DFT results

- AgSb3 (R-3m): r2SCAN+rVV10 ρ 7.59 g/cm^3, formation energy ΔE_cp relative to the most competing phases 110 meV per atom, E_coh 2.78 eV/atom, electronic DOS g(E_F) 0.48 per eV per atom